Calculated properties

At the PET-OMAD-S (machine-learned potential) level, Au3AgSn4 (R3) (+1% biaxial strain in the (0001) plane) shows an energy relative to the unstrained cell of 1.127 meV/atom and a mean in-plane stress, positive in tension of 0.797 GPa.
According to PBEsol, lithium niobate (LiNbO$_{3}$) (P4mm) ([001], [110] shear strain component = +3.38%) has an energy relative to the unstrained cell of 1.666 meV/atom and a shear stress of 1.280 GPa.
According to vdW-DF-cx, PbSnTe$_{2}$ (P4/mmm) (uniaxially strained by +2.4% along [001], zero transverse strain) has an energy relative to the unstrained cell of 6.753 meV/atom and a uniaxial stress, positive in tension of 2.614 GPa.
According to MACE-MPA-0 (machine-learned potential), ilmenite CdTiO3 (R-3) (-2% biaxial strain in the (0001) plane) has an energy relative to the unstrained cell of 9.618 meV/atom and a mean in-plane stress, positive in tension of -6.376 GPa.